Calculated properties

Formula	Symmetry	Theory	Result
trigonal ThNaCsI6	P-31c	r2SCAN+rVV10	EFG Vzz (I) 11.8 ×10²¹ V/m²; iodine electric field gradient (EFG) asymmetry parameter 0.21; I NQCC (absolute value) 197 MHz; highest I NQR frequency 58.6 MHz
monoclinic cobalt hydroxychloride (Co2(OH)3Cl)	C2/m	r2SCAN+U	EFG Vzz (Cl) 2.01 ×10²¹ V/m²; chlorine electric field gradient (EFG) asymmetry parameter 0.01; Cl NQCC (absolute value) 3.96 MHz; highest Cl NQR frequency 1.98 MHz
rhombohedral SnInBr3	R-3	r2SCAN+rVV10	EFG Vzz (Br) 17.8 ×10²¹ V/m²; bromine electric field gradient (EFG) asymmetry parameter 0.39; Br NQCC (absolute value) 133 MHz; highest Br NQR frequency 68.2 MHz
monoclinic Sn2Ba2Sb2As	C2/m	r2SCAN+rVV10	EFG Vzz (Ba) -3.75 ×10²¹ V/m²; barium electric field gradient (EFG) asymmetry parameter 0.05; Ba NQCC (absolute value) 21.4 MHz; highest Ba NQR frequency 10.7 MHz; EFG Vzz (Sn) 5.81 ×10²¹ V/m²; tin electric field gradient (EFG) asymmetry parameter 0.23
orthorhombic GaRu6Ti5	Immm	r2SCAN	EFG Vzz (Ga) -0.22 ×10²¹ V/m²; gallium electric field gradient (EFG) asymmetry parameter 0.36; Ga NQCC (absolute value) 0.916 MHz; highest Ga NQR frequency 0.468 MHz
hexagonal Ga3PdNi2Sc3	P-62m	r2SCAN	EFG Vzz (Sc) 1.31 ×10²¹ V/m²; scandium electric field gradient (EFG) asymmetry parameter 0.42; Sc NQCC (absolute value) 6.99 MHz; highest Sc NQR frequency 1.47 MHz; EFG Vzz (Ni) 7.98 ×10²¹ V/m²; nickel electric field gradient (EFG) asymmetry parameter 0.00
orthorhombic RaKP	Pnma	r2SCAN+rVV10	EFG Vzz (K) -0.78 ×10²¹ V/m²; potassium electric field gradient (EFG) asymmetry parameter 0.66; K NQCC (absolute value) 1.13 MHz; highest K NQR frequency 0.607 MHz; EFG Vzz (Ra) 7.20 ×10²¹ V/m²; radium electric field gradient (EFG) asymmetry parameter 0.36
monoclinic GaTlK2Br4	P2/m	r2SCAN+rVV10	EFG Vzz (Tl) -0.98 ×10²¹ V/m²; thallium electric field gradient (EFG) asymmetry parameter 0.09; EFG Vzz (Ga) 0.141 ×10²¹ V/m²; gallium electric field gradient (EFG) asymmetry parameter 0.25; Ga NQCC (absolute value) 0.583 MHz; highest Ga NQR frequency 0.294 MHz
tetragonal Sn4Mg3CaSr2	P-4m2	r2SCAN	EFG Vzz (Sr) 2.05 ×10²¹ V/m²; strontium electric field gradient (EFG) asymmetry parameter 0.71; Sr NQCC (absolute value) 15.1 MHz; highest Sr NQR frequency 2.41 MHz; EFG Vzz (Ca) -0.89 ×10²¹ V/m²; calcium electric field gradient (EFG) asymmetry parameter 0.00
tetragonal cerium(IV) silicate (CeSiO4)	I4_1/amd	r2SCAN	EFG Vzz (Ce) -1.36 ×10²¹ V/m²; cerium electric field gradient (EFG) asymmetry parameter 0.00; EFG Vzz (Si) -1.96 ×10²¹ V/m²; silicon electric field gradient (EFG) asymmetry parameter 0.00; EFG Vzz (O) 4.10 ×10²¹ V/m²; oxygen electric field gradient (EFG) asymmetry parameter 0.54
Ti2FeNiPt2Al2	P-4m2	r2SCAN	EFG Vzz (Ti) -0.78 ×10²¹ V/m²; titanium electric field gradient (EFG) asymmetry parameter 0.89; Ti NQCC (absolute value) 4.69 MHz; highest Ti NQR frequency 0.918 MHz; EFG Vzz (Fe) 0.09 ×10²¹ V/m²; iron electric field gradient (EFG) asymmetry parameter 0.00
Cs2Li2TiS4	P42/mcm	r2SCAN+rVV10	EFG Vzz (Cs) -2.54 ×10²¹ V/m²; cesium electric field gradient (EFG) asymmetry parameter 0.57; Cs NQCC (absolute value) 0.211 MHz; highest Cs NQR frequency 0.044 MHz; EFG Vzz (Li) 0.068 ×10²¹ V/m²; lithium electric field gradient (EFG) asymmetry parameter 0.66
orthorhombic InAu2AgMg2Y3	Amm2	r2SCAN	EFG Vzz (In) -6.21 ×10²¹ V/m²; indium electric field gradient (EFG) asymmetry parameter 0.70; In NQCC (absolute value) 116 MHz; highest In NQR frequency 18.5 MHz
Ca4Pd3Au	P4/mmm	r2SCAN	EFG Vzz (Ca) -0.26 ×10²¹ V/m²; calcium electric field gradient (EFG) asymmetry parameter 0.80; Ca NQCC (absolute value) 0.260 MHz; highest Ca NQR frequency 0.052 MHz
orthorhombic CuZr2Si4	Cmcm	r2SCAN	EFG Vzz (Cu) 1.10 ×10²¹ V/m²; copper electric field gradient (EFG) asymmetry parameter 0.00; Cu NQCC (absolute value) 5.86 MHz; highest Cu NQR frequency 2.93 MHz
hexagonal SnAl5Ca4Sr	P-6m2	r2SCAN	EFG Vzz (Sr) -2.68 ×10²¹ V/m²; strontium electric field gradient (EFG) asymmetry parameter 0.00; Sr NQCC (absolute value) 19.8 MHz; highest Sr NQR frequency 3.30 MHz; EFG Vzz (Sn) 8.04 ×10²¹ V/m²; tin electric field gradient (EFG) asymmetry parameter 0.00
Gd3Au4Al2	C2/m	r2SCAN	EFG Vzz (Al) 2.96 ×10²¹ V/m²; aluminum electric field gradient (EFG) asymmetry parameter 0.45; Al NQCC (absolute value) 10.5 MHz; highest Al NQR frequency 3.03 MHz
orthorhombic RhFe5Ti6	Cmmm	r2SCAN	EFG Vzz (Rh) -1.03 ×10²¹ V/m²; rhodium electric field gradient (EFG) asymmetry parameter 0.65
rhombohedral ZnNa2Cs2As2	R-3m	r2SCAN+rVV10	EFG Vzz (As) 4.59 ×10²¹ V/m²; arsenic electric field gradient (EFG) asymmetry parameter 0.00; As NQCC (absolute value) 34.5 MHz; highest As NQR frequency 17.3 MHz
orthorhombic Ga2AgMg4	Cmmm	r2SCAN	EFG Vzz (Ag) 0.98 ×10²¹ V/m²; silver electric field gradient (EFG) asymmetry parameter 0.61; EFG Vzz (Ga) 2.37 ×10²¹ V/m²; gallium electric field gradient (EFG) asymmetry parameter 0.36; Ga NQCC (absolute value) 9.78 MHz; highest Ga NQR frequency 5.00 MHz
orthorhombic Pb3HgGd2	Cmmm	r2SCAN	EFG Vzz (Gd) -2.34 ×10²¹ V/m²; gadolinium electric field gradient (EFG) asymmetry parameter 0.83; Gd NQCC (absolute value) 71.8 MHz; highest Gd NQR frequency 39.8 MHz
monoclinic SbTeSe3	P2_1/m	r2SCAN+rVV10	EFG Vzz (Sb) -22.5 ×10²¹ V/m²; antimony electric field gradient (EFG) asymmetry parameter 0.07; Sb NQCC (absolute value) 296 MHz; highest Sb NQR frequency 88.6 MHz; EFG Vzz (Te) -59.6 ×10²¹ V/m²; tellurium electric field gradient (EFG) asymmetry parameter 0.10
monoclinic IrTiYO6	C2/c	r2SCAN	EFG Vzz (Y) -4.35 ×10²¹ V/m²; yttrium electric field gradient (EFG) asymmetry parameter 0.54; EFG Vzz (Ti) -2.70 ×10²¹ V/m²; titanium electric field gradient (EFG) asymmetry parameter 0.04; Ti NQCC (absolute value) 16.1 MHz; highest Ti NQR frequency 3.46 MHz
tetragonal Ag2Sc2Y	P4/mbm	r2SCAN	EFG Vzz (Ag) -7.56 ×10²¹ V/m²; silver electric field gradient (EFG) asymmetry parameter 0.90